{"formula": "GaYAg₂GeO₆", "sg": "C2", "case": "at a pressure of 3 GPa", "xc": "r2SCAN", "calculated smallest direct gap [eV]": 1.879}